DFT results

oxygen vacancy in amorphous InGaZnO₄ (cooling rate 3 K/ps), mean of the samples by DD-PBE0 + transition-state theory with r²SCAN prefactors (remark: a learned potential made the glass; not checked against measurements) => log10 of the defect diffusion coefficient in cm²/s at 100 °C, with the Fermi level at the CBM and trapping at charge 0 -27.1, log10 of the defect diffusion coefficient in cm²/s at 200 °C, with the Fermi level at the CBM and trapping at charge 0 -21.4, log10 of the defect diffusion coefficient in cm²/s at 300 °C, with the Fermi level at the CBM and trapping at charge 0 -17.6, log10 of the defect diffusion coefficient in cm²/s at 400 °C, with the Fermi level at the CBM and trapping at charge 0 -15.0